Calculated properties

compound  space group  system  functional  work function [eV]
Fe-Pt-Pd compound Fe2Pt2Pd5  C2/m  (100) face, 8.2 Å thin film  HSE06 hybrid DFT  4.43
Mg-Sc-Sn compound Mg2ScSn3  -  slab cut parallel to the (100) plane, ~9 Å slab cut parallel to {110} of the tetragonal parent structure, with Zn occupying the outermost Mg sites  HSE06 hybrid DFT  4.08
Na2Li2IrO4  C2/m  (001) surface, 12.0 Å film  r2SCAN+rVV10  2.61
BAs  -  slab cut parallel to the (110) plane, roughly 12 Å in thickness, outermost As sites occupied by Sb  DFT (PBEsol)  4.50
ZrV2B2 (zirconium vanadium boride)  I4/mmm  (100) face, 5.1 Å thin film  DFT (PBEsol)  4.07
Ni-Zn-Al compound Ni4ZnAl  C2/m  (100) face, 15.3 Å thin film  DFT (PBEsol)  4.56
ScHfZn2  P4/mmm  (110) surface, 6.9 Å film  HSE06 hybrid DFT  4.04
Zn-Ga-Al compound ZnGa4Al5  P2/m  (110) face, 8.1 Å thin film  DFT-LDA  4.41
(110)-oriented Cu3AsSe4 surface  Pmn21  10.1 Å thin film  DFT-LDA  5.45
Mg-Ir-Cu-In compound Mg3Ir2CuIn3  P-62m  (10-10) face, 6.6 Å thin film  DFT (PBEsol)  4.09
NbPdSi (niobium palladium silicide)  Pnma  (110) face, 6.5 Å thin film  r2SCAN meta-GGA  4.18
Hf-Zr-Bi compound HfZrBi  I4mm  (110) face, 10.6 Å thin film  r2SCAN+SOC  3.77